DFT results

| formula | space group | system | functional | result |
|---|---|---|---|---|
| ZnMoO4 | P-1 | Sb on Mo's site | the study of a defect (r2SCAN, against HSE06's band edges, with one trapped carrier's self-interaction removed) | defect formation enthalpy at mid-gap EF under the growth conditions most favourable to the defect 2.18 eV |
| BaTi6O13 (barium hexatitanate) | #2 | titanium-site palladium (PdTi) | the study of a defect (r2SCAN, against HSE06's band edges) | defect formation enthalpy at mid-gap EF under the growth conditions most favourable to the defect 0.99 eV |
| Ag3NSeO3 | #161 | silver-site copper (CuAg) | the study of a defect (r2SCAN, against HSE06's band edges) | defect formation enthalpy at mid-gap EF under the growth conditions most favourable to the defect 0.45 eV |
| Zn5Te4Se | P3m1 | As on Se's site | the study of a defect (r2SCAN+rVV10, against HSE06's band edges) | defect formation enthalpy at mid-gap EF under the growth conditions most favourable to the defect 0.00 eV |
| Zn2TaN3 | Cmc21 | interstitial Cu | the study of a defect (r2SCAN, against HSE06's band edges, with one trapped carrier's self-interaction removed) | defect formation enthalpy at mid-gap EF under the growth conditions most favourable to the defect 2.67 eV; interstitial incorporation energy of copper from its elemental phase, with the Fermi level at the centre of the band gap 2.28 eV |
| Ba2CrO5 | #12 | chromium-site vanadium | the study of a defect (r2SCAN, against HSE06's band edges, with one trapped carrier's self-interaction removed) | defect formation enthalpy at mid-gap EF under the growth conditions most favourable to the defect 1.16 eV |
| AgCd2AlTe4 | #121 | aluminum-site chromium (CrAl) | the study of a defect (r2SCAN+rVV10, against HSE06's band edges) | defect formation enthalpy at mid-gap EF under the growth conditions most favourable to the defect 1.27 eV |
| In3GaO6 | #148 | sodium interstitial defect (Na_i) | the study of a defect (r2SCAN, against HSE06's band edges) | defect formation enthalpy at mid-gap EF under the growth conditions most favourable to the defect 0.64 eV; energy to form the interstitial from its elemental reservoir at a mid-gap Fermi level -0.84 eV |
| Sr2Ti3O8 | #12 | titanium-site indium (InTi) | the study of a defect (r2SCAN, against HSE06's band edges) | defect formation enthalpy at mid-gap EF under the growth conditions most favourable to the defect 0.99 eV |
| rhombohedral perovskite BiAlO3 | - | copper interstitial defect (Cu_i) | the study of a defect (r2SCAN, against HSE06's band edges) | defect formation enthalpy at mid-gap EF under the growth conditions most favourable to the defect 2.65 eV; interstitial incorporation energy of copper from its elemental phase, with the Fermi level at the centre of the band gap 2.65 eV |
| antifluorite magnesium methanide | - | gold interstitial defect (Au_i) | the study of a defect (r2SCAN, against HSE06's band edges) | defect formation enthalpy at mid-gap EF under the growth conditions most favourable to the defect 5.43 eV; energy to form the interstitial from its elemental reservoir at a mid-gap Fermi level 3.70 eV |
| Bi2O2Te | I4/mmm | interstitial Cl | the study of a defect (r2SCAN, against HSE06's band edges) | defect formation enthalpy at mid-gap EF under the growth conditions most favourable to the defect 2.52 eV; energy to form the interstitial from its elemental reservoir at a mid-gap Fermi level 0.48 eV |
| CdZnSi2P4 | #82 | cadmium-site sodium (NaCd) | the study of a defect (r2SCAN, against HSE06's band edges, with one trapped carrier's self-interaction removed) | defect formation enthalpy at mid-gap EF under the growth conditions most favourable to the defect 1.16 eV; E_form (lowest-energy defect site, midgap EF, growth conditions favouring the defect) 1.16 eV |
| BaSr2O3 | #164 | barium-site cesium (CsBa) | the study of a defect (r2SCAN, against HSE06's band edges, with one trapped carrier's self-interaction removed) | defect formation enthalpy at mid-gap EF under the growth conditions most favourable to the defect -0.03 eV; E_form (lowest-energy defect site, midgap EF, growth conditions favouring the defect) -0.03 eV |
| In2SnTe | #122 | indium-site magnesium (MgIn) | the study of a defect (r2SCAN+rVV10, against HSE06's band edges) | defect formation enthalpy at mid-gap EF under the growth conditions most favourable to the defect 1.21 eV |
| SrZn2O3 | #71 | sodium interstitial defect (Na_i) | the study of a defect (r2SCAN, against HSE06's band edges) | defect formation enthalpy at mid-gap EF under the growth conditions most favourable to the defect 2.11 eV; energy to form the interstitial from its elemental reservoir at a mid-gap Fermi level 1.45 eV |